DFT results

Calculations on a nearest-neighbor V_N–Li_Al pair in wurtzite AlN (P6_3mc) (charge +2, spin 1/2, about Cs symmetry, nucleus: N with 3 Al at 1.82 to 1.85 Å and 1 Li at 1.86 Å, 3.31 Å from the atom with the most spin, mean of 2 alike) with HSE yield an isotropic ¹⁴N hyperfine coupling a of 3.42 MHz, an axial ¹⁴N hyperfine coupling b (A∥ = a + 2b) of 2.54 MHz, a quadrupole coupling eQVzz/h of ¹⁴N of -0.60 MHz, a field-gradient asymmetry η of 0.35, a net spin on the atom (in its Voronoi cell) of 0.047 electrons and a net s spin on the atom (in its PAW sphere) of 0.002 electrons.
With r2SCAN on HSE06 geometries, we obtain for the Nb_Ga defect in wurtzite GaN (P6_3mc) (charge +1, spin 1/2, about C1 symmetry, nucleus: N with 3 Ga at 1.97 to 1.98 Å and 1 Nb at 2.05 Å, 2.05 Å from the atom with the most spin) (remark: in a test radical the isotropic part was over 25% off the all-electron value) an isotropic ¹⁴N hyperfine coupling a of -0.62 MHz and an axial ¹⁴N hyperfine coupling b (A∥ = a + 2b) of 1.65 MHz.